Computed values

According to r²SCAN+rVV10, In₂TiO₅ (Cmcm, orthorhombic) has a net magnetic moment μ of 0.0 μB per atom.
At the r²SCAN+U level, Sr₆LaCuNi₄Te₄O₂₄ (P1̄, triclinic) shows a formation energy of -2.1 eV/atom.
According to r²SCAN, W3FeB3 (Cmcm) has an average volume per atom of 10 Å³ per atom.
According to r²SCAN+U+rVV10, CoPO₂Cl₃ (P2₁/c, monoclinic) has an energy of exfoliation of 10.0 meV/Å^2.
According to r²SCAN, Ba₂₉MoO₃₂ (Cmmm, orthorhombic) has an average volume per atom of 21 Å³ per atom.
At the r²SCAN level, GeSi (P3112) shows a formation energy of 0.1 eV/atom.
According to r²SCAN+rVV10, the Ti₅Fe₂Ru₈Sn₂Si₃(001) surface (C2/m, monoclinic) (spin-paired calculation) has a WF of 4.0 eV.
At the r²SCAN level, the (010) surface of LuNiIn2 (Cmcm) shows a r2SCAN molecular adsorption energy of CH₄ of -0.27 eV.
According to r²SCAN, MgCoGaO₄ (Imma, orthorhombic) has a mass density of 5.20 g/cc, a signed distance to the hull of all other phases (positive above) of 21 meV/atom and an energy of cohesion of 5.04 eV/atom.
At the r²SCAN+U level, LiMgAsO₄ (Pnma, orthorhombic) shows a computed VBM–CBM gap of 4.6 eV.
At the r²SCAN level, ScAlB₄ (P6/mmm, hexagonal) shows an average volume per atom of 9 Å³ per atom.
At the r²SCAN+rVV10 level, CoGeSe (P21/c) shows a formation energy of -0.3 eV/atom.
At the r²SCAN level, the WSi(101) surface (Pnma, orthorhombic) shows a WF of 5.0 eV.
At the r²SCAN level, MgCoP (Pnma, orthorhombic) shows a formation energy of -0.6 eV/atom.
According to r²SCAN, AcCoSi (P2₁3, cubic) has a formation energy of -0.5 eV/atom.
At the r²SCAN level, Ti₃Se₂S₂ (C2/m, monoclinic) shows a compression modulus of 68 GPa.